First-principles data

| Compound | Symmetry | Case | Theory | Remark | Mean outward shift of the defect site's first shell of neighbours [Å] | Largest shift of a host atom [Å] |
|---|---|---|---|---|---|---|
| InAuCuBi | P3m1 | neutral Au vacancy, 36-atom cell | r2SCAN | - | -0.069 | 0.103 |
| ScTiPd6 | P4/mmm | neutral palladium-on-titanium antisite, cell size N_atoms = 32 | r2SCAN | - | 0.030 | 0.037 |
| TcF2Cl2 | Cmmm | neutral Tc-on-Cl antisite, 30-atom cell | r²SCAN+rVV10 | - | -0.376 | 0.589 |
| Sc2Au2Zn3 | C2/m | neutral scandium-on-zinc antisite (6-fold site), cell size N_atoms = 28 | r2SCAN | - | 0.059 | 0.135 |
| β-mercury tetraborate | - | neutral boron vacancy (site 2 of 2), cell size N_atoms = 48 | r2SCAN | - | 0.200 | 0.342 |
| InGa6As4Sb3 | P1 | neutral arsenic vacancy (site 1 of 4), cell size N_atoms = 28 | r2SCAN | - | -0.245 | 1.041 |
| La8IrPt5 | I-4 | neutral iridium-on-platinum antisite (site 2 of 2), cell size N_atoms = 28 | r2SCAN | - | -0.076 | 0.096 |
| In5Al | Fmmm | neutral aluminum-on-indium antisite (10-fold site), cell size N_atoms = 24 | r2SCAN | - | -0.102 | 0.125 |
| Ru4Zn2GaGe | P4/mmm | neutral ruthenium-on-germanium antisite, cell size N_atoms = 32 | r2SCAN | - | 0.041 | 0.045 |
| TlZnCl3 | C2/m | neutral chlorine vacancy (1-fold site), cell size N_atoms = 30 | PBEsol | - | -0.277 | 1.556 |
| CsAgAu2Se2 | C2/m | neutral gold-on-cesium antisite, cell size N_atoms = 36 | r2SCAN | - | -0.205 | 1.252 |
| Au4Zn3In | P4/mmm | neutral gold vacancy, cell size N_atoms = 32 | r2SCAN | - | -0.075 | 0.357 |
| Ge9Si7 | R3m | neutral Ge vacancy (site 6 of 9), 48-atom cell | r2SCAN | - | -0.608 | 2.294 |
| Mg4LaCu | P-62m | neutral magnesium-on-lanthanum antisite, cell size N_atoms = 54 | r2SCAN | - | -0.053 | 0.126 |
| Mg3Pb4S7 | R-3m | neutral Pb vacancy (site 2 of 2), 42-atom cell | r2SCAN | - | 0.051 | 0.136 |
| VNi14Ge | P4/mmm | neutral nickel vacancy (site 3 of 5), cell size N_atoms = 32 | r2SCAN | doubtful | -0.021 | 0.033 |